monoclinic ZrO2 (P21/c), Ge on Zr's site next to Ge on Zr's site, in its lowest form at each charge by HSE06 (remark: the supercell may bias an open shell's anisotropy; not checked against measurements) => lowest principal value of the defect elastic dipole, q = +1, Fermi energy at the valence-band maximum (expansion positive) -24.3 eV, P$_{2}$ (principal elastic dipole components ordered P$_{1}$ ≤ P$_{2}$ ≤ P$_{3}$, positive = expansive), q = +1, E$_{F}$ = E$_{VBM}$ -11.6 eV, P$_{max}$(q = +1, E$_{F}$ = E$_{VBM}$), largest eigenvalue of the elastic dipole tensor (positive = expansion) 5.9 eV
amorphous oxide with a metal composition of In:Ga:Zn = 2:3:1, O atom (bonded to 1 In, 1 Ga and 1 Zn; 2.71 Å from the defect) at interstitial H (charge -1; as H on metal; nearest metals In at 1.9 Å, In at 2.0 Å, Ga at 2.7 Å, In at 3.1 Å and Zn at 3.2 Å) by LAK on r2SCAN geometries (remark: such values missed their lab check; a learned potential made the glass; usually not the lowest form at this charge; includes a lasting rearrangement of the glass) => C_Q (e²qQ/h) of ¹⁷O 4.91 MHz
InAl$_{3}$As$_{4}$ (P-43m, No. 215), sodium at an interstitial site, ordered phase of the alloy by DD-RSH-CAM + a hydrogenic model with r2SCAN's band mass (remark: a lower state may be missing; this method missed its lab check) => (+1/0) thermodynamic transition level above the valence band edge 2.20 eV, (+1/0) thermodynamic transition level below the conduction band edge 0.06 eV
amorphous indium-gallium oxide (1:5 In:Ga), O atom (bonded to 3 Ga at 1.85 to 2.02 Å), pristine structure from quench run 7 by HSE06 on r2SCAN geometries (remark: such values missed their lab check; a learned potential made the glass) => C_Q (e²qQ/h) of ¹⁷O 5.56 MHz
a bilayer of ZrSSe (S-Zr-Se from the bottom) on ZrS2 in AbC AbC stacking, sites lettered from the bottom, anions in capitals, strained to a common lattice by HSE06 on r2SCAN+rVV10 geometries (remark: not checked against measurements) => calculated E$_{gap}$ 1.29 eV
Zn_4 on unpassivated Si(100) p(2×2) (buckled-dimer reconstruction), minimum-energy surface-parallel geometry by r2SCAN+rVV10 => minimum Zn-Zn interatomic distance in the cluster 2.44 Å, shortest adsorbate–Si(surface) distance 2.42 Å, Q$_{Bader}$ of the cluster 0.78 e, Σm_Hirshfeld over the cluster atoms (spin only) 0.0 μ_B, adhesion energy relative to the free cluster frozen in its supported geometry (positive = bound) 6.26 eV
reaction Ni(dmap)2* → Ni(CH3N(CH3)CH2C(CH3)O)(dmap)* + H* on Ni/Si-terminated NiSi(010) (axes b < a < c), dmap: 1-dimethylamino-2-propoxide by harmonic transition-state theory on rev-vdW-DF2 (remark: this method missed its lab check on barriers; a much lower path may exist) => lg(k$_{fwd}$/s⁻¹) at 200 °C -0.5, lg(k$_{fwd}$/s⁻¹) at 300 °C 1.9, lg(k$_{fwd}$/s⁻¹) at 400 °C 3.7, lg(k$_{rev}$/s⁻¹) at 300 °C, site-normalised, unit coverages -0.3, reactive sticking coefficient at 300 °C (log10) 0.0
fifth transition state in the aqueous cleavage of the Si-O bond of SiF3-OAl(OH)2(H2O) (a cluster model of a silicate of Al) by HF with H3O⁺, 3 further explicit waters, etchant at 1 mol/L, its parts already together, associative path; at this point: Si-O breaks by B3LYP-D4/C-PCM => d(Si–O) for the bond to the leaving group 2.955 Å, abs(ν$_{imag}$) 58 cm^-1
α-quartz SiO$_{2}$, complex formed by a germanium-for-silicon substitution and copper at an interstitial site, charge 0, spin 1/2, about C1 symmetry, nucleus: O with 1 Si at 1.60 Å and 1 Ge at 1.76 Å, 3.75 Å from the atom with the most spin by PBEsol on HSE06 geometries (remark: this charge is never the stable one) => isotropic part of the ¹⁷O hyperfine tensor -21.1 MHz, ¹⁷O anisotropic hfi parameter (A∥ − a)/2 -3.63 MHz, C$_{Q}$(¹⁷O) -6.11 MHz, integrated spin magnetization in the atom's Voronoi volume 0.022 electrons
cubic Y$_{2}$O$_{3}$, complex formed by a hafnium-for-yttrium substitution and hydrogen at an interstitial site, charge 0, C1 symmetry, local vibrational mode: the highest of 3 by r2SCAN => ω$_{harm}$ 1169 cm^-1, harmonic LVM frequency ω after D-for-H substitution at the defect 837 cm^-1
the aqueous cleavage of the Si-Ge bond of SiH2(OH)-Ge(SiH3)3 (a cluster model of SiGe) by F⁻, 3 further explicit waters, etchant at 1 mol/L, associative path by ωB97M-V/SMD//B3LYP-D4 (remark: this method missed its lab check; ωB97M-V's barriers for Ge and SiGe are far above those from measured etch rates) => free energy of activation ΔG$_{act}$ (25 °C, max. rise from reactants or any prior minimum) 32.8 kJ/mol, log₁₀(k$_{TST}$/s⁻¹) per bond (25 °C, [etchant] = 1 M) 7.0, Eyring log(k$_{2}$/M⁻¹ s⁻¹) per bond at 25 °C and infinite dilution 7.0
4-cation-layer (10-10) free-standing slab of La$_{2}$O$_{3}$ in the hexagonal P-3m1 phase, 2×1 slab supercell, top and bottom each binding 5 H$_{2}$O per 48 Å² cell, (hkl) in the 3.9 × 3.9 × 6.1 Å setting by r2SCAN+rVV10 (remark: the same calculation in HSE06 missed its lab check; sensitive to the arrangement of H; the k-mesh can miss a band edge) => ionization energy from the bulk VBM averaged over both surfaces 5.51 eV
gaseous AlF(OH)2, name: fluorodihydroxoaluminium by binary-encounter-Bethe (BEB) theory on G0W0 levels//ωB97X-D3(BJ) (remark: not checked against measurements) => total ionisation cross section σ$_{ion}$ for 15 eV electrons 0.389 Å², total ionisation cross section σ$_{ion}$ for 20 eV electrons 1.77 Å², total ionisation cross section σ$_{ion}$ for 30 eV electrons 4.10 Å², total ionisation cross section σ$_{ion}$ for 50 eV electrons 6.41 Å², total ionisation cross section σ$_{ion}$ for 70 eV electrons 7.22 Å², total ionisation cross section σ$_{ion}$ for 100 eV electrons 7.43 Å²
amorphous InGaZnO4 with 6.9 OH per nm², reaction OH* + EtOH → OEt* + H2O (surface group's replacement), 1.16 nm² cell by HSE06-D3(BJ)//r2SCAN+rVV10 (remark: one patch of a glass that a learned potential made) => E$_{LUMO}$ − E$_{vac}$ of the slab after reaction, with any gaseous byproduct removed -3.27 eV
Ti$_{5}$Si$_{3}$ (P6$_{3}$/mcm, No. 193), calcium-for-silicon substitution, Δμ$_{i}$ ≤ 0 and vacancy E$_{f}$ ≥ 0 as the only bounds on the rich limits, no limits from other compounds by optB86b-vdW on r2SCAN geometries (remark: not checked against measurements) => heat of solution of bulk calcium at the Ti-rich limit 3.72 eV, heat of solution of bulk calcium at the Si-rich limit 5.79 eV
pristine Mo(110), Co atom (in C11H10Co2O5; bonded to 4 C and Co, and to 2 Mo of the surface) of the adsorbed product of the step CCTBA → CO* + C11H10Co2O5* (CCTBA dissociates at its Co-C bond), coverage 0.89 × 10¹⁴ cm⁻² by r2SCAN+rVV10 (remark: the product may have lower forms) => smallest bond length d(Co–C) 1.88 Å, maximum bond distance r$_{max}$(Co–C) 1.93 Å, bonded Co–Co distance 2.54 Å, length of the shortest bond from cobalt to surface molybdenum 2.46 Å, largest Co(adsorbate)–Mo(surface) bond distance 2.73 Å, vertical distance above the highest heavy atom of the adsorbate-free surface 2.0 Å